Calculated properties

According to PBEsol, the tetragonal ordered Sn0.5Ge0.5O2(100) surface in I-4m2, tetragonal (slab thickness = 7.8 Å) has a calculated smallest direct gap of 1.909 eV.
According to mBJ, a neutral missing Ga atom (site 1 of 2) in rhombohedral AlGa2O6Sc in R3, rhombohedral (40-atom supercell) has a net spin moment of the cell of 3 μB and a largest spin moment on one atom of 0.749 μB.